Task: estimate the LAK + Landauer transport result for the N-decorated (11-21)[1-100] symmetric tilt grain boundary in hcp Ru (interstitial occupancy, solute areal density of 1.19×10¹⁴ cm⁻²) (remark: the same calculation in r2SCAN missed its lab check on pure metals' clean boundaries; may not be converged).
Answer: added area-specific resistance vs. the undoped boundary 0.071 fΩ m², area-normalized resistance 0.468 fΩ m², mean electron reflection probability 42.3 % and Landauer conductance divided by cross-sectional area 0.9039 ×10¹⁵ S/m²

Q: What does LAK + Landauer transport give for Ag at the Σ9 (221)[1-10] symmetric tilt grain boundary in bcc Mo (taking the place of molybdenum atoms, 1.12 solute atoms per square nanometre) (remark: the same calculation in r2SCAN missed its lab check on pure metals' clean boundaries; may not be converged)?
A: The added area-specific resistance vs. the undoped boundary is 0.002 fΩ m², the area-normalized resistance is 0.946 fΩ m², the mean electron reflection probability is 52.1 % and the Landauer conductance divided by cross-sectional area is 0.5512 ×10¹⁵ S/m².